According to r²SCAN on r²SCAN+rVV10 geometries, a surface Ta atom (bonded to H and 5 N; 0.6 Å below the adsorbate-free surface's top heavy atom; one of 4 alike) beside reacted SiH4 (split into SiH2 (on N and Ta) and 2 × H (on Ta)) on bare cubic TaN(100), distorted (coverage 0.65 per nm²) (remark: the thin slab distorts; the surface is metastable, as it has a lower form; other products may be lower) has a Ta Bader charge (ground state) of 1.83 e, a Bader atomic charge q(Ta) in the core-hole final state, hole charge counted of 1.31 e and an initial-state ΔBE(Ta 4f7/2) range across like atoms (max − min) of 0.08 eV.